Computed values

compound; symmetry; system; theory; remark; smallest-magnitude principal value of the ¹⁴N hyperfine tensor [MHz]; nitrogen-14 hyperfine interaction tensor eigenvalue with the middle absolute value [MHz]; largest-magnitude principal component of the nitrogen-14 hyperfine interaction [MHz]; core-polarization contribution to the ¹⁴N isotropic hyperfine coupling constant [MHz]
β-Si3N4; P63/m; B on Si's site next to B on Si's site, charge -1, spin 1/2, about Cs symmetry, nucleus: N with 3 Si at 1.72 to 1.73 Å, 2.83 Å from the atom with the most spin, mean of 2 alike; HSE06; -; 0.69; 0.70; 9.99; -2.90
h-boron nitride; P63/mmc; C-for-N substitution (C_N), at the measured lattice, charge 0, spin 1/2, about D3h symmetry, nucleus: N with 3 B at 1.44 to 1.45 Å, 2.54 Å from the atom with the most spin, mean of 6 alike; HSE06; -; -0.39; -0.96; 2.95; -1.25
wurtzite aluminum nitride; -; Al antisite on the N site (Al_N), charge -1, spin 1/2, about Cs symmetry, nucleus: N with 4 Al at 1.84 to 1.90 Å, 3.21 Å from the atom with the most spin, mean of 2 alike; HSE06; -; 2.94; 2.98; 4.88; -0.49
β-gallia; -; interstitial N (N_i), charge +2, spin 1/2, about C1 symmetry, nucleus: N with 2 O at 1.30 to 1.35 Å and 1 Ga at 1.98 Å, part of the defect and with the most spin; HSE06; -; 4.46; 5.46; 124; -39.1
Si2N2O; Cmc21; F on O's site next to a vacancy of N, charge +1, spin 1/2, about C1 symmetry, nucleus: N with 3 Si at 1.70 to 1.71 Å, 1.7 Å from the atom with the most spin; HSE06; this charge is never the stable one; 15.8; 16.2; 22.6; -1.63
4H-SiC; P63mc; N on C's site next to a vacancy of C, 4H polytype, charge 0, spin 1/2, on the hexagonal site of C and the quasi-cubic site of C, about Cs symmetry, nucleus: N with 3 Si at 1.79 to 1.80 Å, part of the defect, 3.62 Å from the atom with the most spin; HSE06; -; -2.21; -2.22; -2.83; 0.25
wurtzite GaN; P63mc; Fe on Ga's site next to a vacancy of Ga, charge -3, spin 5/2, about C1 symmetry, nucleus: N with 3 Ga at 1.91 to 1.94 Å and 1 Fe at 2.03 Å, 2.03 Å from the atom with the most spin; HSE06; -; 5.04; 5.31; 8.25; -1.11
rutile germanium oxide; P42/mnm; N–vacancy defect pair (N_O–V_O), charge +2, spin 1/2, about C2v symmetry, nucleus: N with 3 Ge at 1.86 to 2.11 Å, part of the defect and with the most spin; HSE06; -; -5.82; -6.69; 123; -44.7
alpha-quartz silicon dioxide; -; Mg–N defect pair (Mg_Si–N_O), charge -1, spin 1, about C1 symmetry, nucleus: N with 1 Si at 1.76 Å and 1 Mg at 2.12 Å, part of the defect and with the most spin; HSE06; -; -27.6; 38.0; 38.7; -42.9